First-principles data

lithium iron nitride (Ibam, orthorhombic), at 12 GPa by DFT-PBE → DOS near E$_{F}$ (about ±0.4 eV) 0.355 states/eV per atom, degree of spin polarisation around E$_{F}$ -30.05 %, maximum atom-resolved spin moment 0.548 μB
wurtzite aluminum arsenide (P6$_{3}$mc, hexagonal) by DFT-PBE → Hill shear modulus 38.57 GPa, aggregate Young's modulus Y (VRH) 97.16 GPa, elastic modulus C$_{11}$ 124.2 GPa, elastic modulus C$_{12}$ 45.18 GPa, elastic modulus C$_{13}$ 31.55 GPa [expt.: AlAs (F-43m): shear modulus = 44 GPa, Young's modulus = 116 GPa]
indium silver sulfide (In$_{3}$Ag$_{5}$S$_{4}$) (Cm, monoclinic) by DFT-PBEsol → average volume per atom 25.0 Å³ per atom
potassium copper selenide (K$_{5}$CuSe$_{3}$) (P$\bar{6}$2m, hexagonal), +1.5% biaxial strain in the (0001) plane by DFT-PBEsol → unit cell dimension a 8.769 Å, lattice parameter c 4.834 Å, theoretical density 2.558 g/cm^3, average nearest-neighbor distance 2.879 Å, minimum first-shell coordination distance d$_{min}$ of Se 2.406 Å, longest Se bond length in the first coordination shell 2.406 Å
HfTaNbC3 (P3m1) by r2SCAN+rVV10 (remark: doubtful: it includes the strain energy of another functional's geometry) → E$_{f}$ -0.88 eV per atom
ordered ZnS$_{0.5}$Se$_{0.5}$ (P3m1, trigonal), +4.5% biaxial strain in the (0001) plane by DFT (LDA) → ΔE vs. the undeformed cell 36.59 meV atom⁻¹, average in-plane normal stress (+ tensile, − compressive) 6.026 GPa
bismuth scandium aluminum oxide (BiScAl$_{2}$O$_{6}$) (R3, rhombohedral) by PET-OMat-S (machine-learned potential) → bulk modulus K 159 GPa
FeMoPBi (Pm, monoclinic), on the lattice of FeMoPSb by DFT-PBE → DOS near E$_{F}$ (about ±0.2 eV) 0.703 states/eV per atom, degree of spin polarisation around E$_{F}$ -16.56 %, maximum atom-resolved spin moment 0.648 μB